At the DD-PBE0 on HSE06 geometries level, a Hᵢ-Mg(B) pair in c-boron nitride (charge +1, spin 1/2, about Cs symmetry, nucleus: Mg with 4 N at 1.83 to 1.86 Å, part of the defect, 1.86 Å from the atom with the most spin) (remark: probably depends on the cell's size) shows a ²⁵Mg NQCC of -12.4 MHz and an integrated spin magnetization in the atom's Voronoi volume of 0.020 electrons.
At the hybrid DFT (HSE06) level, a Sb(Ge)-P(Ge) pair in diamond-cubic germanium (Fd3̄m, No. 227) (net spin 0 μB at charge +2 and 1 μB at charge +1) (remark: one charge is never the lowest (negative U); the pair isn't bound at some charges) shows a mass-weighted displacement ΔQ between charge states +2 and +1 of 2.58 amu^½ Å and a maximum ionic displacement between the +2 and +1 charge states of 0.21 Å.
At the harmonic transition-state theory on r2SCAN+rVV10//rev-vdW-DF2 level, the reaction Ni(iPr-amd)2* → Ni(iPr-amd)* + iPr-amd* on Al/Ni-terminated NiAl(110) (iPr-amd: N,N'-diisopropylacetamidinate) (remark: the same calculation in rev-vdW-DF2 missed its lab check on barriers) shows a lg(k_fwd/s⁻¹) at 200 °C of 12.6, a lg(k_fwd/s⁻¹) at 300 °C of 12.7, a lg(k_fwd/s⁻¹) at 400 °C of 12.7 and a log10 of the site-normalized backward rate constant in s⁻¹ at unit coverages, 300 °C of -0.1.
According to LAK on r2SCAN geometries, a Ga atom (neighbours O at 1.83, 1.85, 1.96 and 1.99 Å; nearest metal Zn at 2.68 Å; 2.74 Å from the defect) at an O vacancy (charge +2; the missing O was bonded to 3 Ga; nearest metals Ga at 2.7 Å, Ga at 2.7 Å, Ga at 3.3 Å, Zn at 3.3 Å and Ga at 3.3 Å) in amorphous ternary oxide containing gallium and zinc in a mole ratio of 2 to 1 (remark: such values missed their lab check; a learned potential made the glass) has a ⁷¹Ga quadrupole coupling C_Q (eQV_zz/h) of 21.5 MHz and an EFG asymmetry parameter η of 0.81.
At the PBEsol on HSE06 geometries level, the point defect Bi(Si) in alpha-quartz silica (P3₂21, No. 154) (charge 0, spin 1/2, about C1 symmetry, nucleus: O with 1 Si at 1.62 Å and 1 Bi at 2.11 Å, with the most spin) shows a ¹⁷O Fermi contact term of -59.2 MHz, an anisotropic part b of the ¹⁷O hyperfine interaction (A∥ = a_iso + 2b) of -45.4 MHz and an integrated spin magnetization in the atom's Voronoi volume of 0.274 electrons.
At the LC-ωPBE-D3(BJ)/SMD//B3LYP-D4 level, aqueous silicon–hydrogen bond oxidation in the SiH(GeH₃)₂–H cluster model of SiGe with H₂SO₅ as the oxidant (3 further explicit waters, etchant at 1 mol/L, its parts already together, one-step oxidation) (remark: this method missed its lab check; the change with temperature is unreliable; B3LYP-D4 and ωB97M-V disagree, so the saddle may be misplaced) shows a log10 of the pseudo-first-order Eyring rate constant per bond in s⁻¹ at 80 °C and 1 mol/L preassociated etchant of -11.0 and a log10 of the pseudo-first-order Eyring rate constant per bond in s⁻¹ at 130 °C and 1 mol/L preassociated etchant of -9.1.
At the HSE06 on r2SCAN geometries level, an extra Ni atom in amorphous HfSiO4 (charge +1, mean over cells) (remark: not checked against measurements; a learned potential made the glass) shows an effective migration barrier over 10 Å, measured from the lowest site of 0.94 eV.
According to HSE06 on r2SCAN geometries, an O atom (bonded to 1 In and 3 Zn; 3.63 Å from the defect) at interstitial H (charge +1; as a hydroxyl; nearest metals Zn at 2.3 Å, Zn at 2.4 Å, Zn at 2.5 Å, Zn at 2.8 Å and In at 3.3 Å) in amorphous In-Zn oxide (In:Zn = 1:3) (remark: such values missed their lab check; a learned potential made the glass; includes a lasting rearrangement of the glass) has a C_Q(¹⁷O) of -1.21 MHz.
According to harmonic transition-state theory on r2SCAN+rVV10//rev-vdW-DF2, the reaction Ir(C2H4)2(Cp)* → Ir(cyclo[CCHCHCHCH])(C2H4)2* + H* on Ir(111) precovered with 1.2 (Cp) per nm² (1.61 nm² cell) (remark: the same calculation in rev-vdW-DF2 missed its lab check on clean surfaces' barriers; may be too fast, as any rise to the separated fragments isn't counted) has a lg(k_fwd/s⁻¹) at 200 °C of 12.1, a lg(k_fwd/s⁻¹) at 300 °C of 12.1 and a lg(k_fwd/s⁻¹) at 400 °C of 12.2.
At the harmonic transition-state theory on RPBE//rev-vdW-DF2 level, the dissociation of adsorbed CH₃CH(CH₃)OH into adsorbed CH₃CH(CH₃)O and H on PF₃-precovered Mo(110) (3.6 PF₃ per nm²) (1.12 nm² cell) (remark: may be too fast, as any rise to the separated fragments isn't counted) shows a lg(k_fwd/s⁻¹) at 200 °C of 7.9, a lg(k_fwd/s⁻¹) at 300 °C of 8.8 and a lg(k_fwd/s⁻¹) at 400 °C of 9.4.
According to rev-vdW-DF2, the reaction SiH2I2* → SiHI2* + H* on Ni/Si-terminated NiSi(111) precovered with 0.6 iPr-dad per nm² (1.54 nm² cell, iPr-dad: 1,4-diisopropyl-1,4-diazabutadiene) (remark: this method missed its lab check on clean surfaces' barriers; a lower path, on which other bonds change too, may exist; further bonds break past the saddle) has an Ea,rev (from separately adsorbed products) of 1.29 eV and a saddle-point energy with respect to the gaseous reactant of -0.77 eV.
According to ωB97M-V/SMD//B3LYP-D4, the wet-etch step in which aqueous H₂PO₄⁻ breaks the Si-N bond of the SiCN cluster model Si(CH₃)₂(NH₂)-NHSiH₃ (3 further explicit waters, etchant at 1 mol/L, associative path) (remark: this method missed its lab check) has a Gibbs energy ΔG of the post-reactive complex relative to the reactants at infinite separation (25 °C) of -15.1 kJ mol⁻¹.
At the DFT (r2SCAN) level, a Cᵢ-Zn(Si) pair in silicon-I (net spin 1 μB at charge +1 and 0 μB at charge 0) (remark: it has rearranged away from the named sites; the same atoms are lower as another defect) shows a mass-weighted displacement ΔQ between charge states +1 and 0 of 4.32 amu^½ Å and a maximum ionic displacement between the +1 and 0 charge states of 0.45 Å.
At the r2SCAN-D4/SMD//B3LYP-D4 level, the aqueous cleavage of the Si-Br bond of Si(SiH3)3-Br (a cluster model of silicon after a halogen's etch) by F⁻ (6 further explicit waters, etchant at 1 mol/L, associative path) (remark: this method missed its lab check; rough, as its top isn't a saddle) shows a free energy of activation ΔG_act (25 °C, max. rise from reactants or any prior minimum) of 26.0 kJ mol⁻¹ and a per-bond log10 TST rate (rate in s⁻¹) for 1 M etchant at T = 25 °C of 8.2.
At the r2SCAN + transition-state theory level, H interstitial in amorphous In-Si-O (In:Si = 14:1) (152-atom sample no. 4) (remark: a learned potential made the glass; not checked against measurements) shows a H/D diffusivity ratio, DH/DD, at 100 °C of 5.2, a H/D diffusivity ratio, DH/DD, at 200 °C of 3.3, a H/D diffusivity ratio, DH/DD, at 300 °C of 2.5 and a H/D diffusivity ratio, DH/DD, at 400 °C of 2.1.
According to HSE06 on r2SCAN geometries, an O atom (bonded to 2 Ga and 1 Zn; 3.39 Å from the defect) at an O vacancy (charge 0; the missing O was bonded to 1 Ga and 2 Zn; nearest metals Ga at 1.5 Å, Zn at 1.6 Å, Zn at 2.5 Å, Ga at 3.2 Å and Ga at 3.5 Å) in amorphous ternary oxide containing gallium and zinc in a mole ratio of 5 to 1 (remark: such values missed their lab check; a learned potential made the glass) has a C_Q(¹⁷O) of 5.91 MHz.